r²SCAN+rVV10 run on a 4-layer stack of WSe2 in AbA BcB CaC AbA stacking, sites lettered from the bottom, anions in capitals, doped by two symmetric gates, carriers at 300 K, atoms held fixed (remark: not checked against measurements) finished: n_3/n_tot (layers numbered from the bottom) at electron doping n_tot = 1×10¹³ cm⁻² = 0.25, n_4/n_tot (layers numbered from the bottom) at electron doping n_tot = 1×10¹³ cm⁻² = 0.10, n_1/n_tot (layers numbered from the bottom) at electron doping n_tot = 3×10¹³ cm⁻² = 0.32, n_2/n_tot (layers numbered from the bottom) at electron doping n_tot = 3×10¹³ cm⁻² = 0.27, n_3/n_tot (layers numbered from the bottom) at electron doping n_tot = 3×10¹³ cm⁻² = 0.23, n_4/n_tot (layers numbered from the bottom) at electron doping n_tot = 3×10¹³ cm⁻² = 0.19